DFT results

formula & symmetry & method & result \\
\hline
Ba$_3$Mg$_2$Ag$_4$ intermetallic & C2/m, monoclinic & r2SCAN & resistivity times mean free path along worst axis 30.7 ×10⁻¹⁶ Ω m² \\
Co$_3$Rh$_5$ intermetallic & Cmmm, orthorhombic & r2SCAN & resistivity times mean free path along worst axis 8.18 ×10⁻¹⁶ Ω m²; spin polarisation of current 0.0 % \\
Ti$_2$Pd intermetallic & Cmcm, orthorhombic & r2SCAN & resistivity times mean free path along worst axis 36.1 ×10⁻¹⁶ Ω m² \\
copper nickel selenide CuNiSe$_4$ & C2/m, monoclinic & r2SCAN & resistivity times mean free path along worst axis 24.2 ×10⁻¹⁶ Ω m² \\
La2B3Br & P-6m2 & r2SCAN & resistivity times mean free path along worst axis 42.5 ×10⁻¹⁶ Ω m² \\
scandium copper oxide Sc$_6$Cu$_2$O & P2$_1$/c, monoclinic & r2SCAN & resistivity times mean free path along worst axis 508 ×10⁻¹⁶ Ω m² \\
delafossite TlYbSe$_2$ & - & r²SCAN+rVV10 & resistivity times mean free path along worst axis 172 ×10⁻¹⁶ Ω m² \\
copper gallium germanide Cu$_5$GaGe & Cmcm, orthorhombic & r2SCAN & resistivity times mean free path along worst axis 13.3 ×10⁻¹⁶ Ω m² \\
Fe$_2$Al intermetallic & C2/m, monoclinic & r2SCAN & resistivity times mean free path along worst axis 14.0 ×10⁻¹⁶ Ω m²; spin polarisation of current 72 % \\
CoNi$_2$ intermetallic & I4$_1$/amd, tetragonal & r2SCAN & resistivity times mean free path along worst axis 9.49 ×10⁻¹⁶ Ω m²; spin polarisation of current 65 % \\
ZrPtCuSi2 & I-4m2 & r2SCAN & resistivity times mean free path along worst axis 19.1 ×10⁻¹⁶ Ω m² \\
Hf$_2$Co$_2$Al intermetallic & Immm, orthorhombic & r2SCAN & resistivity times mean free path along worst axis 32.9 ×10⁻¹⁶ Ω m² \\
LaWON$_2$ & P2$_1$/c, monoclinic & r2SCAN & resistivity times mean free path along worst axis 39.9 ×10⁻¹⁶ Ω m² \\
Zn$_{12}$Sn intermetallic & I4/mmm, tetragonal & r2SCAN & resistivity times mean free path along worst axis 11.8 ×10⁻¹⁶ Ω m² \\
La5Ni2In & I4/mcm & r2SCAN & resistivity times mean free path along worst axis 28.5 ×10⁻¹⁶ Ω m²; spin polarisation of current 3 % \\
LaPt$_4$Al$_6$ intermetallic & P$\bar{6}$m2, hexagonal & r2SCAN & resistivity times mean free path along worst axis 20.9 ×10⁻¹⁶ Ω m² \\